Simulation summary

compound, system, functional, remark, reacting H-Br distance at the transition state [Å], reacting Mo-O distance at the transition state [Å], reacting O-H distance at the transition state [Å], reacting Mo-Br distance at the transition state [Å]
amorphous Al2O3 with 7.2×10¹⁴ OH/cm², "reaction O-H* + MoO2Br2 → O-MoO2Br* + HBr at a full inhibitor layer of acetic acid (bound by AcOH + OH* → C2H3O2* + H2O; 5.4 per nm²), lateral cell area: 1.11 nm²", r²SCAN+rVV10, one patch of a glass that a learned potential made; the reference layer relaxed to a lower form; the slab has a lower form, 1.59, 1.96, 1.36, 3.79